Computed values

harmonic transition-state theory on RPBE//rev-vdW-DF2 gives the elementary step SiCl3* + * → SiCl2* + Cl* on C54-TiSi2(111) with Si termination a decadic logarithm of the forward rate coefficient in s⁻¹ at 200 °C of 11.5, a decadic logarithm of the forward rate coefficient in s⁻¹ at 300 °C of 11.7, a decadic logarithm of the forward rate coefficient in s⁻¹ at 400 °C of 11.9 and a log10 of the reverse rate coefficient in s⁻¹ per surface site at 300 °C, for unit coverages of the reacting species of 12.1.
harmonic transition-state theory on r²SCAN+rVV10//rev-vdW-DF2 predicts that AlCl2F(ads) → AlClF(ads) + Cl(ads) on Al-terminated Al3Ti(110) (remark: the same calculation in rev-vdW-DF2 missed its lab check on barriers) has a decadic logarithm of the forward rate coefficient in s⁻¹ at 200 °C of 9.2, a decadic logarithm of the forward rate coefficient in s⁻¹ at 300 °C of 9.8, a decadic logarithm of the forward rate coefficient in s⁻¹ at 400 °C of 10.2, a log10 of the reverse rate coefficient in s⁻¹ per surface site at 300 °C, for unit coverages of the reacting species of 12.1 and a log10 of the fraction of gas-phase collisions with the surface that lead to reaction at 300 °C of 0.0.
harmonic transition-state theory on optB88-vdW//rev-vdW-DF2 predicts that the CCH2CH2CHCCH2CHC + O → CCH2CH2CCCH2CHC + OH reaction with all species adsorbed on Ir(211) (remark: the same calculation in rev-vdW-DF2 missed its lab check on barriers) has a log10 of the site-normalized forward rate constant in s⁻¹ at unit coverages, 200 °C of -0.5, a log10 of the site-normalized forward rate constant in s⁻¹ at unit coverages, 300 °C of 1.8, a log10 of the site-normalized forward rate constant in s⁻¹ at unit coverages, 400 °C of 3.5 and a log10 of the reverse rate coefficient in s⁻¹ per surface site at 300 °C, for unit coverages of the reacting species of -1.5.
harmonic transition-state theory on optB88-vdW//rev-vdW-DF2 predicts that HCl* → Cl* + H* on I-precovered Rh(111) (6.0 I/nm²) (1.01 nm² cell) (remark: the same calculation in rev-vdW-DF2 missed its lab check on clean surfaces' barriers) has a decadic logarithm of the forward rate coefficient in s⁻¹ at 200 °C of 10.4, a decadic logarithm of the forward rate coefficient in s⁻¹ at 300 °C of 10.6, a decadic logarithm of the forward rate coefficient in s⁻¹ at 400 °C of 10.8 and a log10 of the reverse rate coefficient in s⁻¹ per surface site at 300 °C, for unit coverages of the reacting species of 6.9.
harmonic transition-state theory on r²SCAN+rVV10//rev-vdW-DF2 gives the reaction Ru(tmm)(CO)* → Ru(CO)* + tmm* on Al-terminated RuAl(100) (tmm: trimethylenemethane) (remark: the same calculation in rev-vdW-DF2 missed its lab check on barriers; DFT didn't follow the whole path; an earlier saddle may be higher) a decadic logarithm of the forward rate coefficient in s⁻¹ at 200 °C of -0.2, a decadic logarithm of the forward rate coefficient in s⁻¹ at 300 °C of 1.9, a decadic logarithm of the forward rate coefficient in s⁻¹ at 400 °C of 3.4 and a log10 of the reverse rate coefficient in s⁻¹ per surface site at 300 °C, for unit coverages of the reacting species of 5.7.
harmonic transition-state theory on r²SCAN+rVV10//rev-vdW-DF2 gives the reaction Ru(cymene)* → Ru(cyclo[C(CH(CH3)2)CHCHC(CH2)CHCH])* + H* on Ru(0001) (cymene: p-cymene) (remark: the same calculation in rev-vdW-DF2 missed its lab check on barriers) a decadic logarithm of the forward rate coefficient in s⁻¹ at 200 °C of 5.0, a decadic logarithm of the forward rate coefficient in s⁻¹ at 300 °C of 6.4, a decadic logarithm of the forward rate coefficient in s⁻¹ at 400 °C of 7.3 and a log10 of the reverse rate coefficient in s⁻¹ per surface site at 300 °C, for unit coverages of the reacting species of -0.2.
harmonic transition-state theory on optB88-vdW//rev-vdW-DF2 predicts that the elementary step Al(CH3CH(CH2)CH3)(Cp)* → Al(CH3CH(CH2)CH3)* + (Cp)* on the mixed Al/Ni termination of NiAl(110) (remark: the same calculation in rev-vdW-DF2 missed its lab check on barriers; the saddle is mainly another motion than the bond's breaking) has a decadic logarithm of the forward rate coefficient in s⁻¹ at 200 °C of 7.6, a decadic logarithm of the forward rate coefficient in s⁻¹ at 300 °C of 8.3, a decadic logarithm of the forward rate coefficient in s⁻¹ at 400 °C of 8.8 and a log10 of the reverse rate coefficient in s⁻¹ per surface site at 300 °C, for unit coverages of the reacting species of 9.5.
harmonic transition-state theory on optB88-vdW//rev-vdW-DF2 gives the reaction Al(CH3)BrCl* → Al(CH3)Cl* + Br* on Al/Sc-terminated Al3Sc(111) (remark: the same calculation in rev-vdW-DF2 missed its lab check on barriers) a decadic logarithm of the forward rate coefficient in s⁻¹ at 200 °C of 11.4, a decadic logarithm of the forward rate coefficient in s⁻¹ at 300 °C of 11.6, a decadic logarithm of the forward rate coefficient in s⁻¹ at 400 °C of 11.6, a log10 of the reverse rate coefficient in s⁻¹ per surface site at 300 °C, for unit coverages of the reacting species of 9.8 and a log10 of the fraction of gas-phase collisions with the surface that lead to reaction at 300 °C of 0.0.
harmonic transition-state theory on rev-vdW-DF2 gives Mo–O bond cleavage in adsorbed MoO on Mo(110), leaving Mo* and O* (remark: this method missed its lab check on barriers) a decadic logarithm of the forward rate coefficient in s⁻¹ at 200 °C of 10.4, a decadic logarithm of the forward rate coefficient in s⁻¹ at 300 °C of 10.7, a decadic logarithm of the forward rate coefficient in s⁻¹ at 400 °C of 11.0 and a log10 of the reverse rate coefficient in s⁻¹ per surface site at 300 °C, for unit coverages of the reacting species of 6.6.
harmonic transition-state theory on optB88-vdW//rev-vdW-DF2 predicts that the reaction HCHO* → HCO* + H* on Ni/Si-terminated NiSi(111) (remark: the same calculation in rev-vdW-DF2 missed its lab check on barriers) has a decadic logarithm of the forward rate coefficient in s⁻¹ at 200 °C of 4.1, a decadic logarithm of the forward rate coefficient in s⁻¹ at 300 °C of 5.6, a decadic logarithm of the forward rate coefficient in s⁻¹ at 400 °C of 6.7, a log10 of the reverse rate coefficient in s⁻¹ per surface site at 300 °C, for unit coverages of the reacting species of 4.4 and a log10 of the fraction of gas-phase collisions with the surface that lead to reaction at 300 °C of 0.0.
harmonic transition-state theory on rev-vdW-DF2 predicts that CCC* → C2* + C* on Al-terminated γ-TiAl(110) (remark: this method missed its lab check on barriers; the surface itself rearranges; a much lower path may exist) has a decadic logarithm of the forward rate coefficient in s⁻¹ at 200 °C of -3.0, a decadic logarithm of the forward rate coefficient in s⁻¹ at 300 °C of -0.1, a decadic logarithm of the forward rate coefficient in s⁻¹ at 400 °C of 1.9 and a log10 of the reverse rate coefficient in s⁻¹ per surface site at 300 °C, for unit coverages of the reacting species of 3.4.
harmonic transition-state theory on r²SCAN+rVV10//rev-vdW-DF2 predicts that CH3CH2CH* -> CH3CH2C* + H* on IrSi(011) with Si termination, in the b < a < c setting (remark: the same calculation in rev-vdW-DF2 missed its lab check on barriers) has a decadic logarithm of the forward rate coefficient in s⁻¹ at 200 °C of 1.8, a decadic logarithm of the forward rate coefficient in s⁻¹ at 300 °C of 3.9, a decadic logarithm of the forward rate coefficient in s⁻¹ at 400 °C of 5.3 and a log10 of the reverse rate coefficient in s⁻¹ per surface site at 300 °C, for unit coverages of the reacting species of 7.7.
harmonic transition-state theory on rev-vdW-DF2 predicts that the decomposition SiH2I2* → SiHI2* + H* over Ni-terminated δ-Ni2Si(100), indexed with b < a < c (remark: this method missed its lab check on barriers; an adsorbate has partly split; it probably has a faster way to split) has a decadic logarithm of the forward rate coefficient in s⁻¹ at 200 °C of 11.4, a decadic logarithm of the forward rate coefficient in s⁻¹ at 300 °C of 11.6 and a decadic logarithm of the forward rate coefficient in s⁻¹ at 400 °C of 11.8.
harmonic transition-state theory on RPBE//rev-vdW-DF2 gives Rh(PF3)3* → Rh(PF3)2* + PF3* over the Si-terminated (011) facet of RhSi (MnP-type structure, b < a < c) a decadic logarithm of the forward rate coefficient in s⁻¹ at 200 °C of 3.1, a decadic logarithm of the forward rate coefficient in s⁻¹ at 300 °C of 4.7, a decadic logarithm of the forward rate coefficient in s⁻¹ at 400 °C of 5.8 and a log10 of the reverse rate coefficient in s⁻¹ per surface site at 300 °C, for unit coverages of the reacting species of 3.8.
harmonic transition-state theory on r²SCAN+rVV10//rev-vdW-DF2 predicts that the elementary step Al(C2H5)2* → Al(C2H5)* + C2H5* on IrAl(110) with mixed Al/Ir termination (remark: the same calculation in rev-vdW-DF2 missed its lab check on barriers) has a decadic logarithm of the forward rate coefficient in s⁻¹ at 200 °C of 8.4, a decadic logarithm of the forward rate coefficient in s⁻¹ at 300 °C of 9.2, a decadic logarithm of the forward rate coefficient in s⁻¹ at 400 °C of 9.8 and a log10 of the reverse rate coefficient in s⁻¹ per surface site at 300 °C, for unit coverages of the reacting species of 5.4.
harmonic transition-state theory on rev-vdW-DF2 gives CH3C(CH2)(CH3)N(ads) → CH3C(CH2)CH3(ads) + N(ads) on Si-terminated TaSi2(10-12) (remark: this method missed its lab check on barriers; the surface itself rearranges; the barrier may be far too high, as the path may not begin at the reactant's lowest pose) a decadic logarithm of the forward rate coefficient in s⁻¹ at 200 °C of 6.0, a decadic logarithm of the forward rate coefficient in s⁻¹ at 300 °C of 7.4, a decadic logarithm of the forward rate coefficient in s⁻¹ at 400 °C of 8.4 and a log10 of the reverse rate coefficient in s⁻¹ per surface site at 300 °C, for unit coverages of the reacting species of 8.7.
harmonic transition-state theory on r²SCAN+rVV10//rev-vdW-DF2 gives SiH2Cl2(ads) → SiHCl2(ads) + H(ads) on Si-terminated Mo3Si(110) (remark: the same calculation in rev-vdW-DF2 missed its lab check on barriers) a decadic logarithm of the forward rate coefficient in s⁻¹ at 200 °C of 10.2, a decadic logarithm of the forward rate coefficient in s⁻¹ at 300 °C of 10.7, a decadic logarithm of the forward rate coefficient in s⁻¹ at 400 °C of 11.2 and a log10 of the fraction of gas-phase collisions with the surface that lead to reaction at 300 °C of 0.0.
harmonic transition-state theory on r²SCAN+rVV10//rev-vdW-DF2 predicts that CH3CCHCCH2(ads) → CH2CCHCCH2(ads) + H(ads) on Al-terminated θ-phase CuAl2(001) (remark: the same calculation in rev-vdW-DF2 missed its lab check on barriers) has a decadic logarithm of the forward rate coefficient in s⁻¹ at 200 °C of 2.4, a decadic logarithm of the forward rate coefficient in s⁻¹ at 300 °C of 4.1, a decadic logarithm of the forward rate coefficient in s⁻¹ at 400 °C of 5.4 and a log10 of the reverse rate coefficient in s⁻¹ per surface site at 300 °C, for unit coverages of the reacting species of 9.3.
harmonic transition-state theory on rev-vdW-DF2 gives the dissociation of adsorbed CH2OH into adsorbed CHOH and H on the Co/Si-terminated CoSi2(110) surface (remark: this method missed its lab check on barriers) a decadic logarithm of the forward rate coefficient in s⁻¹ at 200 °C of 6.9, a decadic logarithm of the forward rate coefficient in s⁻¹ at 300 °C of 8.1, a decadic logarithm of the forward rate coefficient in s⁻¹ at 400 °C of 8.9 and a log10 of the reverse rate coefficient in s⁻¹ per surface site at 300 °C, for unit coverages of the reacting species of 9.1.
harmonic transition-state theory on optB88-vdW//rev-vdW-DF2 gives CH2NH2* → CHNH2* + H* on Cu(111) (remark: the same calculation in rev-vdW-DF2 missed its lab check on barriers) a decadic logarithm of the forward rate coefficient in s⁻¹ at 200 °C of 3.7, a decadic logarithm of the forward rate coefficient in s⁻¹ at 300 °C of 5.4, a decadic logarithm of the forward rate coefficient in s⁻¹ at 400 °C of 6.7 and a log10 of the reverse rate coefficient in s⁻¹ per surface site at 300 °C, for unit coverages of the reacting species of 8.7.
harmonic transition-state theory on rev-vdW-DF2 predicts that MoO(NH3)Cl4* decomposition to MoO(NH2)Cl4* + H* over Mo/N-terminated β-Mo2N(001) (remark: this method missed its lab check on barriers; a much lower path may exist) has a decadic logarithm of the forward rate coefficient in s⁻¹ at 200 °C of -9.1, a decadic logarithm of the forward rate coefficient in s⁻¹ at 300 °C of -5.6, a decadic logarithm of the forward rate coefficient in s⁻¹ at 400 °C of -3.1 and a log10 of the reverse rate coefficient in s⁻¹ per surface site at 300 °C, for unit coverages of the reacting species of -5.5.
harmonic transition-state theory on r²SCAN+rVV10//rev-vdW-DF2 gives the reaction Nb(CH3)3Cl2* + SiH3* → Nb(CH3)3Cl* + SiH3Cl* on Si-terminated NbSi2(10-12) (remark: the same calculation in rev-vdW-DF2 missed its lab check on barriers; the barrier may be too low, as DFT didn't follow the whole path) a log10 of the site-normalized forward rate constant in s⁻¹ at unit coverages, 200 °C of 2.7, a log10 of the site-normalized forward rate constant in s⁻¹ at unit coverages, 300 °C of 4.7, a log10 of the site-normalized forward rate constant in s⁻¹ at unit coverages, 400 °C of 6.1 and a log10 of the reverse rate coefficient in s⁻¹ per surface site at 300 °C, for unit coverages of the reacting species of 2.1.
harmonic transition-state theory on RPBE//rev-vdW-DF2 gives the reaction SiH2SiH2* → 2 SiH2* on Mo/Si-terminated tetragonal MoSi2(110) a decadic logarithm of the forward rate coefficient in s⁻¹ at 200 °C of 7.7, a decadic logarithm of the forward rate coefficient in s⁻¹ at 300 °C of 8.6, a decadic logarithm of the forward rate coefficient in s⁻¹ at 400 °C of 9.3 and a log10 of the reverse rate coefficient in s⁻¹ per surface site at 300 °C, for unit coverages of the reacting species of 6.7.